Q: What does r2SCAN+rVV10 give for an isolated Ti adatom at the B-type step (triangular microfacet) on Al(111) (remark: this method missed its lab check on metal adatoms; the adatom is metastable, as it's lower once it enters or rearranges the surface; functionals disagree on its spin)?
A: The atomic adsorption energy at the ascending step edge, relative to the free atom (negative if bound) is -3.935 eV.

Task: estimate the r2SCAN+rVV10 result for a single Pt adatom at a close-packed step of Ag(100) (remark: this method missed its lab check on metal adatoms; the adatom is metastable, as it's lower once it enters or rearranges the surface).
Answer: atomic adsorption energy at the ascending step edge, relative to the free atom (negative if bound) -5.128 eV

Q: What does PBEsol give for an isolated Hf adatom at the B-type step (triangular microfacet) on Ru(0001) (remark: the same calculation in r2SCAN+rVV10 missed its lab check on metal adatoms)?
A: The atomic adsorption energy at the ascending step edge, relative to the free atom (negative if bound) is -8.415 eV.